When MgCp2 adsorbed on amorphous SiO2 with 4.1 OH per nm² (intact molecule, surface coverage 0.69 nm^-2) is calculated with r2SCAN+rVV10 (remark: partly dissociated, with a bond stretched by over 18%; one small patch, and a learned potential made the glass; the surface is metastable, as it has a lower form), the Q_Bader(adsorbate), net is 0.20 e and the vacuum level shift ΔE_vac due to adsorption is 0.22 eV.
When Hf(N(CH₃)₂)4(NH₃) on an Hf/N-terminated HfN(100) slab is calculated with optB88-vdW//rev-vdW-DF2 (remark: the same calculation in rev-vdW-DF2 missed its lab check), the reaction energy to form it from solid hafnium and gaseous CH₄, NH₃ and H₂ is 1.57 eV.
We ran LC-ωPBE-D3(BJ)/SMD//B3LYP-D4 on cleavage of Si-O in Si(CF₃)(OH)₂-OSiH₃ by HF in water, Si(CF₃)(OH)₂-OSiH₃ being a cluster model of either a low-k film or a silane monolayer (3 additional explicit water molecules, 1 M etchant, associative mechanism) (remark: this method missed its lab check; the change with temperature is unreliable) and found that its decadic logarithm of the Eyring–Polanyi rate per bond in s⁻¹ at 80 °C with etchant at 1 mol dm⁻³ is 6.4.
We ran r2SCAN on a substitutional Ni dopant (Ni(W)) in W (Pm3̄n) (lowest-energy inequivalent site) and found that its Bader charge on Ni is -0.56 e, its magnetic moment on the Ni atom is 0 μ_B, its relaxation volume ΔV_rel is -6.0 Å3 and its d_min(Ni-W) is 2.78 Å.
We ran HSE06 on a Si dopant on an O site (Si(O)) in argutite (GeO₂) (chemical potentials referenced to the elemental phases) (remark: not checked against measurements) and found that its formation energy for EF in the middle of the band gap is 3.54 eV, its energetically most favorable charge state, Fermi level halfway between VBM and CBM is 4 e, its defect formation energy at the valence band maximum (q = +4) is -4.01 eV, its defect formation energy at the valence band maximum (q = +2) is 1.21 eV and its defect formation energy at the valence band maximum (q = 0) is 7.87 eV.
When the gas-phase dissociative electron attachment e⁻ + AsMe2(NiPr2) → AsMe(NiPr2) + CH3⁻ is calculated with B2GP-PLYP-D3(BJ)//ωB97X-D3(BJ) (remark: not checked against measurements), the thermochemical onset at 0 K is 2.59 eV.
We ran harmonic transition-state theory on optB88-vdW//rev-vdW-DF2 on the reaction (CH3)3CNH2* → CH3C(CH2)(CH3)NH2* + H* on Ir(111) precovered with 1.9 (MeCp) per nm² (1.61 nm² cell) (remark: the same calculation in rev-vdW-DF2 missed its lab check on clean surfaces' barriers; may be too fast, as any rise to the separated fragments isn't counted) and found that its log10(kf/s⁻¹) at 200 °C is 2.8, its log10(kf/s⁻¹) at 300 °C is 4.4 and its log10(kf/s⁻¹) at 400 °C is 5.6.
We ran r2SCAN ΔSCF on an O atom (neighbours Zn at 1.92 Å (which has 3 O), Zn at 1.94 Å (4 O), In at 2.13 Å (6 O); 3.17 Å from the defect) at interstitial H (charge -1; as H on metal; nearest metals Zn at 1.7 Å, Zn at 1.7 Å, Zn at 1.7 Å, Zn at 3.3 Å and Zn at 3.4 Å) in amorphous indium zinc oxide with an atomic In:Zn ratio of 1:5 (remark: not checked against measurements; a learned potential made the glass; usually not the lowest form at this charge; without the cell's charged background, about 0.2 eV higher per unit of positive charge) and found that its O 1s chemical shift in binding energy, referenced to the average of all O sites in the defect-free film is -0.64 eV.